{"compound": "GaN", "system": "beryllium atom occupying a gallium lattice site neighboring a scandium atom occupying a gallium lattice site, charge 0, Cs symmetry, local vibrational mode: the 2nd highest of 5", "method": "r2SCAN", "mode kinetic energy fraction on the defect Be": 0.52, "fractional contribution to the kinetic energy of the mode from one nitrogen atom located 1.71 Å from the defect beryllium": 0.13, "fractional contribution to the kinetic energy of the mode from one nitrogen atom located 1.70 Å from the defect beryllium": 0.13, "fractional contribution to the kinetic energy of the mode from one nitrogen atom located 1.67 Å from the defect beryllium": 0.04, "angle between the c axis and the displacement of the defect Be atom [degrees]": 84}